First-principles data

## Ge vacancy near the interface of pseudomorphic Si₀.₇₅Ge₀.₂₅ on Si(001), 2.1 Å into the Si0.75Ge0.25 from interface 1, at a site bonded to 4 Si, Fermi level at the VBM of Si0.75Ge0.25, against Ge
HSE06 results
remark: one site in one model; not checked against measurements
formation energy for a defect charge of -2: 5.09 eV

## gaseous CF3OCHF2, name: difluoromethyl trifluoromethyl ether
ωB97X-D3(BJ) results
C-F bond length (min.): 1.321 Å
longest C–F bond length: 1.338 Å
d(C-H): 1.093 Å
C-O bond length (min.): 1.360 Å
longest C–O bond length: 1.393 Å

## gas-phase dissociative electron attachment e⁻ + GaMe2(nPr) → GaMe(nPr) + CH3⁻
CCSD(T)//ωB97X-D3(BJ) results
remark: not checked against measurements
thermochemical threshold at 0 K: 3.21 eV

## two-atom system of uncharged Sc and Sb in free space, lowest-energy state found, μ > 0 for Sb(δ+) polarity
scalar-relativistic r2SCAN results
μ(R = 0.6 Å): -3.47 D
μ(R = 0.7 Å): -1.91 D
μ(R = 0.8 Å): -2.69 D
μ(R = 0.9 Å): -4.76 D
μ(R = 1 Å): -5.50 D
μ(R = 1.1 Å): -5.53 D

## amorphous SiO2 with 4.1 OH per nm², surface O atom (bonded to H and Si, and to Hf of the adsorbate; 0.3 Å below the adsorbate-free surface's top heavy atom) beside the adsorbed product of the step (O)2HfCl2* + H2O → (O)2HfCl(OH)* + HCl (earlier: HfCl4 binds at O-H and loses Cl as HCl, then the grafted group loses Cl as HCl to another O-H), coverage 0.69 per nm²
r2SCAN+rVV10 results
remark: one small patch, and a learned potential made the glass; the surface is metastable, as it has a lower form; the product may have lower forms
length of the O–H bond: 0.97 Å
length of the O–Si bond: 1.68 Å
bond length between surface O and adsorbate Hf: 2.41 Å

## 1,3-cyclohexadiene adsorbed on Mo(110), chd: 1,3-cyclohexadiene
detailed balance with unit sticking on optB88-vdW//rev-vdW-DF2 results
remark: the same calculation in rev-vdW-DF2 missed its lab check on binding energies
log10(k_d/s⁻¹) for desorption at 200 °C: -8.4
log10(k_d/s⁻¹) for desorption at 300 °C: -3.8
log10(k_d/s⁻¹) for desorption at 400 °C: -0.6

## the reaction RuHF4* → RuF4* + H* on Al-terminated RuAl(100)
r2SCAN+rVV10//rev-vdW-DF2 results
remark: the same calculation in rev-vdW-DF2 missed its lab check
E_TS − E_IS, with the adsorbed reactant as initial state: 0.46 eV

## Mo solute at the Cu Σ5(310)[001] STGB (fcc), dopant on Cu site, 1.24 dopant atoms/nm²
PBEsol + Landauer transport results
remark: the same calculation in r2SCAN missed its lab check on pure metals' clean boundaries; what a magnetic solute adds depends strongly on the functional; the functionals differ on the solute's moment; may not be converged; its magnetic state is unsure
spin-up areal resistance: 0.832 fΩ m²
spin-down specific resistance: 0.832 fΩ m²